beta-Ga$_2$O$_3$ (C2/m), Fe-Cl pair (Fe$_{Ga}$–Cl$_{O}$), charge +1, spin 5/2, on the O site with 3 Ga at a mean 1.91 Å and the Ga site with 6 O at a mean 2.00 Å, about C1 symmetry, nucleus: Fe with 5 O at 1.93 to 2.13 Å and 1 Cl at 2.40 Å, part of the defect and with the most spin by HSE06 hybrid DFT (remark: transition-metal guests' couplings missed their lab check; the orbital term is left out, and may be large) → isotropic hyperfine constant a of iron-57 -20.4 MHz, anisotropic ⁵⁷Fe hyperfine coupling constant b (A∥ = a + 2b) -0.08 MHz